First-principles data

GGA-PBEsol gives diffusion of the pair of substitutional Ag and a vacancy on Si sites along the (211) twin boundary in C11b WSi2 (remark: not checked against measurements; may be too low, as the bulk's cell is small) a segregation energy relative to the same defect in bulk WSi₂ (negative = favourable) of -2.65 eV.